Computed values

- Zr4As5 (space group P-3m1, No. 164): r2SCAN magnetic moment per atom 0.00 Bohr magnetons per atom
- YCu6Au6 (space group Immm): r2SCAN magnetic moment per atom 0.00 Bohr magnetons per atom
- Al5Zr16N12 (space group Pmma, No. 51): r2SCAN magnetic moment per atom 0.00 Bohr magnetons per atom
- Ba2AuBi (space group Fm-3m, No. 225): r2SCAN+rVV10 magnetic moment per atom 0.00 Bohr magnetons per atom
- Na3Ru4O12 (space group R-3, No. 148): r2SCAN magnetic moment per atom 0.00 Bohr magnetons per atom
- AlTi2VO6 (space group R3, No. 146): r2SCAN magnetic moment per atom 0.00 Bohr magnetons per atom
- KBa12Sr3Ir8Ta8O48 (space group F-43m): r2SCAN magnetic moment per atom 0.00 Bohr magnetons per atom
- AlB2-type ZrB2: r2SCAN magnetic moment per atom 0.00 Bohr magnetons per atom
- Ir3AuSn4 (space group P63/mmc): r2SCAN magnetic moment per atom 0.00 Bohr magnetons per atom
- KMnO2 (space group Cmcm): r2SCAN+U magnetic moment per atom 0.00 Bohr magnetons per atom
- Y7BiN7 (space group P4/mmm, No. 123): r2SCAN magnetic moment per atom 0.00 Bohr magnetons per atom
- Ti5B2O3 (space group Cmmm, No. 65): r2SCAN magnetic moment per atom 0.00 Bohr magnetons per atom
- MgCr9Te10 (space group P-3m1, No. 164): r2SCAN magnetic moment per atom 1.80 Bohr magnetons per atom
- TaS2Br2 (space group C2/m): r2SCAN magnetic moment per atom 0.00 Bohr magnetons per atom
- Zr3Pd4Ge2Si2 (space group Immm, No. 71): r2SCAN magnetic moment per atom 0.00 Bohr magnetons per atom
- Rb2O2 (space group Immm, No. 71): HSE06 magnetic moment per atom 0.00 Bohr magnetons per atom
- CoOsGe2 (space group P2_1, No. 4): r2SCAN magnetic moment per atom 0.00 Bohr magnetons per atom
- BaSnAs2 (space group I-42d, No. 122): r2SCAN+rVV10 magnetic moment per atom 0.00 Bohr magnetons per atom
- GaZr3N3 (space group Pbcm): r2SCAN magnetic moment per atom 0.00 Bohr magnetons per atom
- GeWO5 (space group P2/c, No. 13): r2SCAN+U+rVV10 magnetic moment per atom 0.00 Bohr magnetons per atom
- ScMg4NbRh4 (space group Cmmm): r2SCAN magnetic moment per atom 0.00 Bohr magnetons per atom
- SrFe3(PO4)3 (space group Imma, No. 74): r2SCAN+U magnetic moment per atom 0.00 Bohr magnetons per atom
- Si (space group P4_12_12, No. 92): r2SCAN+rVV10 magnetic moment per atom 0.00 Bohr magnetons per atom
- TlAl7Cr7SnSb8O48 (space group P1, No. 1): r2SCAN+U (remark: the magnetic order is undecided) magnetic moment per atom 0.19 Bohr magnetons per atom